Computed values

| Compound | Space group | Case | Method | Remark | CBM effective mass [mₑ] | expt. |
|---|---|---|---|---|---|---|
| rhombohedral HfTeHI | R3m | - | HSE06+D3(BJ) | - | 0.49 | - |
| trigonal As2Se3 | P-3m1 | freestanding sheet, 1 monolayer | rVV10 | - | 0.09 | - |
| orthorhombic Sr2CdSb2 | Cmc2_1 | - | PBEsol | - | 0.26 | - |
| monoclinic BiIn3S6 | P2_1/m | - | PBEsol | - | 0.38 | - |
| monoclinic CdHgZnSe3 | Cm | - | r2SCAN+SOC | - | 0.06 | - |
| Ga2SeS | R3m | sheet, 1 layer | rev-vdW-DF2 | - | 0.19 | - |
| trigonal ordered Ga0.5Al0.5Te0.125Se0.375S0.5 | P3m1 | - | r2SCAN+D3(BJ) | - | 0.52 | - |
| tetragonal AlSb | P4_2/mnm | - | HSEsol | - | 0.22 | AlSb (zincblende, F-43m): electron mass = 0.39 m_e (X minimum) |
| monoclinic Y7ScO12 | Pm | - | LAK | - | 0.81 | - |
| monoclinic BaSnS3 | C2/m | - | mBJ | - | 0.50 | - |
| Na2PtS2 | Immm | - | HISS+SOC | doubtful | 0.44 | - |
| monoclinic BAl4PSb2As2 | Pm | - | MVS | - | 0.12 | - |
| CsLiAg2Br4 | I222 | - | r2SCAN | - | 0.51 | - |
| hexagonal BaPtO3 | P6_3mc | - | TPSS | doubtful | 1.37 | - |
| monoclinic Nb3Ni5Sb5 | C2 | - | PBEsol | - | 0.78 | - |
| rhombohedral ordered In0.4Al0.6P | R3m | - | r2SCAN | - | 0.36 | - |
| Sn2InSbTe5 | Cmc21 | - | rVV10 | doubtful | 0.24 | - |
| monoclinic Mg4SnSeS2Te2 | Pm | - | PBEsol | doubtful | 0.28 | - |
| orthorhombic Ti2N2S | Cmc2_1 | - | r2SCAN | - | 0.95 | - |
| KVCl6 | F-43m | - | LDA | doubtful | 2.03 | - |
| monoclinic LiTlHgTe2 | C2/m | - | HISS | - | 0.21 | - |
| triclinic PdSe6I2 | P-1 | freestanding sheet, 4 monolayers | r2SCAN+D3(BJ)-ATM | - | 2.51 | - |
| SrAs2Se2S2 | P1 | - | TM | - | 0.32 | - |
| orthorhombic BSe | Fmm2 | - | LDA | doubtful | 0.37 | - |
| tetragonal ordered CdSe0.8Te0.2 | I-4 | - | PBEsol | - | 0.05 | - |
| rhombohedral RbAlSbH | R3m | - | HSE06 | doubtful | 0.38 | - |
| ScCuSSe | C2/m | - | LDA | - | 0.89 | - |
| SnGeSSe3 | Cm | - | r2SCAN+D3(BJ) | - | 0.37 | - |
| orthorhombic BaScAuTe3 | Cmcm | - | BEEF-vdW | doubtful: the gap is so narrow that the bands may be inverted | 0.79 | - |
| Cs2PbGeSb2 | Cm | - | r2SCAN | - | 0.97 | - |
| monoclinic KRbSn2SO2 | C2/m | - | LDA | - | 0.12 | - |
| RbNaPb2SbAs | Cm | - | HSE06 | - | 0.24 | - |